Task: estimate the optB88-vdW result for tetragonal Zr₂TiC₃ [I4/mmm, tetragonal] (remark: doubtful: it includes the strain energy of another functional's geometry).
Answer: ΔHf -0.94 eV atom⁻¹

Q: What does PET-OMAD-S (machine-learned potential) give for defect chalcopyrite HgAl₂Se₄ [I4̄, tetragonal] (remark: without LO-TO splitting)?
A: The top zone-centre optical mode is 370 cm-1.